Computed values

We ran DFT-PBEsol on a (11-20) slab of AlGa₂PSb₂ [P3m1] (film thickness 8.4 Å) and found that its average nearest-neighbor distance is 2.497 Å, its separation of the film's two opposite outermost atomic planes is 7.222 Å and its minimum interatomic distance is 2.324 Å.
When a neutral H interstitial in 1T-NbS₂ [P-3m1] (in-plane strain: +1% biaxial, plane: (0001), cell size: 27 atoms, μ_Nb at the Nb-rich limit) is calculated with PET-OMAD-S (machine-learned potential) (remark: doubtful: it includes the strain energy of another functional's geometry), the formation enthalpy is -0.07 eV.
We ran SevenNet-0 (machine-learned potential) on MoW₂Si₆ [C222] and found that its bulk modulus is 207 GPa.
When WMoO6 [Amm2] is calculated with PBE0@PBE, the computed min. direct gap is 3.113 eV.
When NbTiCN [I-4m2] is calculated with PET-OMat-S (machine-learned potential), the heat of formation is -1.06 eV/atom.
When a (001) slab of reidite (ZrSiO₄) [I4₁/a] (film thickness 7.8 Å) is calculated with DFT-PBEsol, the average nearest-neighbor distance is 1.741 Å, the separation of the film's two opposite outermost atomic planes is 6.924 Å and the minimum interatomic distance is 1.668 Å.
We ran DFT-PBEsol on a (110) slab of AlZnIr₄B₄ [C2/m] (film thickness 11.3 Å) and found that its surface energy per unit area is 2.69 J/m^2.
When a two-dimensional crystal of 4H-NbSe₂ [P-6m2] (4L) is calculated with LDA+SOC, the average DOS within approximately ±0.2 eV of the Fermi level is 0.926 states/eV per atom.